Calculated properties

[r2SCAN meta-GGA] trigonal OSn2Ti6 (P-3m1): root-mean-square band velocity at E_F = 1.85 10⁵ m/s, intraband plasma frequency for a-axis polarisation = 1.78 eV, b-axis plasma frequency = 1.78 eV, ω_p,c = 2.40 eV
[r2SCAN meta-GGA] elpasolite cesium sodium yttrium fluoride, temperature: 300: κ_L along the highest-κ direction at 300 K (r2SCAN, BTE) = 1.00 W/mK, r2SCAN-BTE orientationally averaged lattice thermal conductivity at 300 K in the isotopically pure limit = 1.00 W/mK, Γ_4ph/Γ_total of heat-carrying phonons at 300 K (r2SCAN, BTE) = 17.0 %, κ-weighted median phonon MFP (r2SCAN, BTE, 300 K) = 10.3 nm, κ_ph,a (300 K, r2SCAN BTE) = 1.00 W/mK, b-axis lattice thermal conductivity at 300 K from the Boltzmann transport equation with r2SCAN = 1.00 W/mK
[r2SCAN+U] LaFeGe2O7 (P21/c), (100) surface: valence band maximum below the vacuum level = 7.2 eV
[r2SCAN meta-GGA] orthorhombic CsFe8K2Te8 (Immm): magnetization M = 0.0 μB/atom
[HSE06 with spin-orbit coupling] tetragonal As2HgSn (I-42d): signed inversion gap at the HSE06 level (positive if normal, negative if inverted) = -0.77 eV
[r2SCAN+U] orthorhombic BiCs4FeO6 (Amm2): magnetization M = 0.0 μB/atom
[r2SCAN+rVV10] Cs6RbNaPb8 (Pa-3): magnetization M = 0.0 μB/atom
[r2SCAN+rVV10] V2SiS4 (Fd-3m): volumetric mass density = 3.51 g cm⁻³, ΔE vs. competing phases = 59 meV atom⁻¹, cohesive energy per atom = 4.90 eV per atom